amorphous phase of In-Ga-Zn-O with 1:3:6 cation stoichiometry, Zn atom (with a share of the trapped electrons; neighbours O at 1.90, 2.06 and 2.10 Å; nearest metal In at 2.58 Å; 5.87 Å from the defect) at an O vacancy holding one H (charge -1; as H on metal; the missing O was bonded to 1 In, 1 Ga and 1 Zn; nearest metals Ga at 2.1 Å, Zn at 2.3 Å, Zn at 3.1 Å, In at 3.4 Å and Zn at 3.5 Å); HSE06 ΔSCF on r2SCAN geometries (remark: not checked against measurements; a learned potential made the glass; it may ionize in a larger cell; metals trap two of the electrons, and in HSE06 such forms are almost never as stable as charge +1; without the cell's charged background, about 0.2 eV higher per unit of positive charge); core-level Zn 2p binding-energy shift (relative to its element's mean in the defect-free film): -0.23 eV
amorphous phase of In-Ga-Zn-O with 1:1:2 cation stoichiometry, Zn atom (neighbours O at 1.90, 1.94, 1.94 and 2.02 Å; nearest metal Zn at 3.07 Å; 2.49 Å from the defect) at interstitial H (charge +1; as a hydroxyl; nearest metals Zn at 2.5 Å, Zn at 2.6 Å, Zn at 2.6 Å, Zn at 2.9 Å and Zn at 3.0 Å); r2SCAN ΔSCF (remark: not checked against measurements; a learned potential made the glass; includes a lasting rearrangement of the glass; without the cell's charged background, about 0.2 eV higher per unit of positive charge); core-level Zn 2p binding-energy shift (relative to its element's mean in the defect-free film): 0.18 eV
amorphous phase of In-Ga-Zn-O with 3:1:1 cation stoichiometry, Zn atom (neighbours O at 1.95, 1.99 and 2.03 Å; H at 1.63 Å; nearest metal Zn at 2.79 Å; 1.63 Å from the defect) at interstitial H (charge -1; as H on metal; nearest metals Zn at 1.6 Å, Zn at 1.7 Å, In at 2.6 Å, In at 2.7 Å and In at 3.5 Å); HSE06 ΔSCF on r2SCAN geometries (remark: not checked against measurements; a learned potential made the glass; usually not the lowest form at this charge; includes a lasting rearrangement of the glass; without the cell's charged background, about 0.2 eV higher per unit of positive charge); core-level Zn 2p binding-energy shift (relative to its element's mean in the defect-free film): -0.21 eV
amorphous phase of In-Ga-Zn-O with 4:2:3 cation stoichiometry, metal with a share of the trapped electrons at interstitial H (charge -1; with two electrons trapped on metals); r2SCAN ΔSCF (remark: not checked against measurements; a learned potential made the glass; without the cell's charged background, about 0.2 eV higher per unit of positive charge; most sites may ionize in a larger cell; some sites include a lasting rearrangement of the glass; most sites are probably less stable than at charge +1); core-level Zn 2p binding-energy shift (relative to its element's mean in the defect-free film, mean over 5 sites where that is Zn): -0.08 eV; core-level Zn 2p binding-energy shift (relative to its element's mean in the defect-free film, lowest of 5 sites where that is Zn): -0.37 eV; core-level Zn 2p binding-energy shift (relative to its element's mean in the defect-free film, highest of 5 sites where that is Zn): 0.36 eV